| Formula | Symmetry | Case | Functional | Result | lab value |
|---|---|---|---|---|---|
| O8Sr2Zr3 | #12 | point defect H_O (site 1 of 3), substitution level 1/16 | HSE06 | calculated max. energy gap near E_F 4.306 eV; calculated HOMO-LUMO gap 0.809 eV; M_tot per cell 1 μB; maximum local spin moment 0.222 μB | - |
| ordered Ge0.6Si0.4 | #15 | neutral point defect Vac_Ge (site 3 of 3), 50 atoms/cell | HSE06 | calculated max. energy gap near E_F 0.252 eV; calculated HOMO-LUMO gap 0.000 eV | Ge0.6Si0.4 (alloy, amorphous): optical gap = 1.41 eV (film, hydrogenated alloy) |
| ordered AlAs0.25Sb0.75 | #121 | - | HSE06 | calculated max. energy gap near E_F 1.668 eV; calculated HOMO-LUMO gap 1.668 eV | - |
| Cd2HgS3 | Cm | Cl substituting for S (site 2 of 6), 1 in 18 | MS-B86bl | calculated max. energy gap near E_F 0.830 eV; calculated HOMO-LUMO gap 0.000 eV | - |